First-principles data

rev-vdW-DF2 predicts that the bond scission of adsorbed MoO2Br2 that gives MoOBr2* and O* on molybdenum (321) (remark: it probably has a faster way to split; further bonds break past the saddle) has a Mo–O distance in the transition state, breaking bond of 2.43 Å, an imaginary frequency of the transition state (magnitude, rigid slab) of 108 cm-1, a total net Bader charge of the adsorbed species in the TS geometry of -2.40 e and a ZPVE correction to the forward barrier height of -0.02 eV. PBEsol gives C54 TiSi2 with Cl substituted on Ti sites at the (131) twin boundary (0.73 nm² of boundary area per solute atom, cell axes in order of increasing length a, b, c) (remark: not checked against measurements; the solute relaxes over 1 Å off that site) a minimum segregation energy over all sites, relative to a substitutional site in bulk TiSi2 (negative if bound) of -1.23 eV. LC-ωPBE-D3(BJ)/SMD//B3LYP-D4 gives the aqueous oxidation of the Si-Si bond of SiH(OSiH3)2-SiH3 (a cluster model of silicon's native oxide) by H2O2 (3 further explicit waters, etchant at 1 mol/L, multistep oxidation) (remark: this method missed its lab check) a relative Gibbs energy of the pre-reactive complex (25 °C, separated reactants as zero) of 36.9 kJ mol⁻¹, a Gibbs free energy change for forming the intermediate adduct from the separated reactants at 25 °C of 71.7 kJ mol⁻¹, a free energy of the second transition state (Si–O bond forming, Si–Si and O–O bonds breaking, hydrogen transfer) with respect to the isolated reactants at 25 °C of 128.2 kJ mol⁻¹ and a Gibbs energy ΔG of the post-reactive complex relative to the reactants at infinite separation (25 °C) of -506.5 kJ mol⁻¹. r2SCAN gives an O atom (bonded to 2 Ga and 2 Zn; 3.80 Å from the defect) at an O vacancy (charge 0; the missing O was bonded to 2 Ga and 2 Zn; nearest metals Ga at 1.4 Å, Ga at 1.6 Å, Zn at 2.1 Å, Zn at 2.6 Å and Ga at 3.4 Å) in Ga-Zn-O in the amorphous phase (Ga:Zn at. ratio 2:1) (remark: such values missed their lab check; a learned potential made the glass; the sign means little, as η is near 1) a ¹⁷O QCC (C_Q) of 2.25 MHz and an asymmetry parameter η of the electric field gradient tensor of 0.91. HSE06 on r2SCAN geometries predicts that an H atom (neighbours In at 1.93 Å (which has 4 O), In at 2.33 Å (5 O); nearest O at 2.63 and 2.73 Å) at interstitial H (charge -1; as H on metal; nearest metals In at 1.9 Å, In at 2.3 Å, Zn at 2.6 Å, Zn at 2.9 Å and In at 3.2 Å) in In-Zn-O in the amorphous phase (In:Zn at. ratio 5:1) (remark: such values missed their lab check, which had only other elements; a learned potential made the glass; usually not the lowest form at this charge) has a C_Q (e²qQ/h) of ²H of 0.027 MHz and an asymmetry parameter η of the electric field gradient tensor of 0.50. DD-PBE0 on HSE06 geometries gives gallium substituting for silicon neighboring nitrogen substituting for oxygen in alpha-quartz silicon dioxide in P3_221, No. 154 (charge -1, spin 1/2, about C1 symmetry, nucleus: Si with 3 O at 1.62 to 1.63 Å and 1 N at 1.69 Å, 1.69 Å from the atom with the most spin) a net spin within the atom's Voronoi cell of 0.018 electrons. r2SCAN predicts that a near-interface Ga dangling bond backed by three N, HfO2 on GaN(0001) (0.7 Å into the GaN from interface 1, the Ga face, (0001), of GaN against HfO2, total charge +1, reaction: Ga-H + H on an anion → bare Ga + H2) (remark: one path at one site in one model; only H's modes are counted; not checked against measurements) has a zero-point energy correction to the forward activation energy, with hydrogen of -0.142 eV, a zero-point energy contribution to the forward reaction barrier for deuterium of -0.100 eV, a ΔZPE‡_rev (H) of -0.018 eV, a zero-point shift of the backward barrier, ²H of -0.013 eV, a ΔZPE of reaction for H of -0.123 eV and a ΔE_ZPE (reaction, D) of -0.087 eV. r2SCAN gives an In atom (bonded to 5 O; to 6 O without the defect; 2.56 Å from the defect) at an O vacancy holding one H (charge -1; as H on metal; the missing O was bonded to 3 In and 1 Ga; nearest metals In at 2.1 Å, In at 2.3 Å, Ga at 2.4 Å, In at 2.6 Å and Ga at 3.7 Å) in amorphous InGaZnO4 (remark: such values missed their lab check, which had only other elements; a learned potential made the glass; metals trap two of the electrons, and in HSE06 such forms are almost never as stable as charge +1) a quadrupole coupling constant C_Q of ¹¹⁵In of -291 MHz and an asymmetry parameter η of the electric field gradient tensor of 0.60.